Simulation summary

VRu2Zn (P4/mmm) by r²SCAN -> ρ$_{ab}$ (phonon-limited, 300 K) 21.21 μΩ cm, phonon-limited resistivity along the c axis at 300 K 69.94 μΩ cm, electron-phonon coupling constant λ 0.709, conduction-electron mean free path at 300 K 4.564 nm
Al$_{2}$CoCu (P4/mmm) by PBEsol+SOC -> calculated band gap E$_{g}$ 0.00 eV
C$_{4}$Cd$_{3}$Mg$_{5}$ (P$\bar{4}$3m) by PBEsol -> highest Γ-point phonon frequency of the simulation cell 464.5 cm-1
Ag$_{2}$GeTe$_{4}$Zn (I$\bar{4}$) by PET-OMat-S (machine-learned potential) -> bulk modulus B 40 GPa
AlAs$_{2}$In$_{3}$Sb$_{2}$ (Pmm2), +1% uniaxial strain along [010] by PBEsol (remark: without LO-TO splitting) -> ω$_{max}$(Γ) 314 cm-1
BePb$_{2}$S$_{3}$ (Immm) by rVV10+SOC -> formation enthalpy -0.44 eV per atom
F$_{6}$HfMn (R$\bar{3}$) by HISS (remark: doubtful) -> harmonic average of the effective mass of holes over crystal directions 1.628 mₑ
H$_{6}$Mg$_{2}$Sr (P$\bar{3}$1m) by optPBE-vdW -> lowest ω$_{opt}$(Γ) (< 0 if imaginary) 119.5 cm-1
Cd$_{3}$Se$_{4}$Zn (R3m) by HSE06 -> a 4.260 angstrom, lattice parameter c 41.99 angstrom, density 5.423 g/cc, mean NN distance 2.585 angstrom
B$_{3}$Ga$_{4}$Sb$_{7}$ (R3m) by AM05 (remark: doubtful: it includes the strain energy of another functional's geometry) -> formation enthalpy 0.25 eV per atom
Cl$_{4}$Cs$_{2}$I$_{2}$Sn (I4/mmm) by r²SCAN -> conduction-band effective mass 0.45 mₑ
CdMgTe$_{4}$Zn$_{2}$ (I$\bar{4}$) by HSE06 -> conduction-band effective mass 0.13 mₑ